Computed values

* W2TiMoTe8 [P-6m2], neutral Ti-on-W antisite, 36-atom cell: HSE06 density of states within about 0.4 eV of the Fermi energy 0.230 states/eV per atom
* In6As5Sb [P-1], Ge_{As} (site 2 of 3), sublattice concentration 1/10: r2SCAN+D3(BJ) density of states within about 0.4 eV of the Fermi energy 0.460 states/eV per atom
* In4AlN3P2 [R3m]: r2SCAN+SOC density of states within about 0.4 eV of the Fermi energy 0.072 states/eV per atom
* W4Ge3Si5 [Amm2]: r²SCAN density of states within about 0.4 eV of the Fermi energy 0.144 states/eV per atom
* GeS [Amm2], Sb_{Ge} (4-fold site), sublattice concentration 1/12: HSE06 density of states within about 0.4 eV of the Fermi energy 0.131 states/eV per atom
* Pd9NiSn2 [P4/mmm], Al_{Sn}, sublattice concentration 1/4: r²SCAN density of states within about 0.4 eV of the Fermi energy 0.794 states/eV per atom, spin polarisation of the electronic states near the Fermi level -28.99 %, largest single-site spin moment (m_max) 1.067 Bohr magnetons
* MgAuCu2 [P4/mmm], V_{Mg}×, 32 atoms/cell: HISS density of states within about 0.4 eV of the Fermi energy 0.238 states/eV per atom
* Ru2O5 [C2/c]: LDA density of states within about 0.4 eV of the Fermi energy 0.625 states/eV per atom
* Ni3GeSe4 [I-42m]: mBEEF density of states within about 0.4 eV of the Fermi energy 0.776 states/eV per atom
* Au3In4Bi3 [P3m1], Cu substituting for Au (next to 3 Au and 4 In), 1 in 9: r²SCAN density of states within about 0.4 eV of the Fermi energy 0.399 states/eV per atom
* CoPt9Sn2 [P4/mmm]: PBEsol (remark: not the ground state) density of states within about 0.4 eV of the Fermi energy 0.826 states/eV per atom, spin polarisation of the electronic states near the Fermi level -33.73 %, largest single-site spin moment (m_max) 2.248 Bohr magnetons
* BaAu2GaGe [I-4m2], In_{Ga}, with 11.1% indium: WC density of states within about 0.4 eV of the Fermi energy 0.468 states/eV per atom